Calculated properties

PBE+D3(BJ) gives the (010) surface of PbSn3O8 (Cmmm) (3.5 Å film) a computed electronic band gap of 0.0 eV.